Simulation summary

[PBE with harmonic solubility and trapping] H in vacancy-containing Pd (c_vac = 10 ppm, T = 125 °C): log10 of the apparent Sieverts' constant in mol/(m³ Pa^½) = 2.05
[PBE with harmonic solubility and trapping] H in Rh with 10000 ppm of Ti impurities (+0.75 GPa, 150 °C) (remark: positive pressure is hydrostatic tension): log10 of the apparent Sieverts' constant in mol/(m³ Pa^½) = -2.78